Computed values

Rh substituting for Al at the Σ3 (112)[1-10] symmetric tilt grain boundary in CsCl-type RhAl, one antisite atom per 0.87 nm²
functional: r2SCAN
remark: not checked against measurements
E_seg,min (from a substitutional site in bulk RhAl, negative if bound): -0.99 eV

aqueous oxidation of the Si-C bond of Si(OH)3-CH2SiH3 (a cluster model of SiC or SiCO) by H2O2, 3 additional explicit water molecules, 1 M etchant, stepwise oxidation
functional: PBE0-D3(BJ)/SMD//B3LYP-D4
remark: this method missed its lab check; in ωB97M-V/SMD it lies below a neighboring minimum, so is no barrier from that side
free energy of TS1 with respect to the isolated reactants at 25 °C (Si–O formation with 2 H transfers): 90.2 kJ/mol

Nb4NiSi in P4/mcc, r2SCAN-optimized geometry
functional: r²SCAN+SOC
vF (Fermi-surface average): 2.31 ×10⁵ m/s

amorphous SiO2 surface with OH at an areal density of 4.1 nm⁻², N atom (in a molecule with no bond to the surface; bonded to N and C; accepting an H bond from O) of intact adsorbed benzotriazole, surface coverage 0.69 nm⁻²
functional: r²SCAN+rVV10
remark: one small patch, and a learned potential made the glass; the surface is metastable, as it has a lower form
N-N bond distance: 1.30 angstrom
N–C bond length: 1.37 angstrom
H···A hydrogen-bond length (accepted from O): 1.69 angstrom
z − z(top heavy atom of the adsorbate-free surface): 0.2 angstrom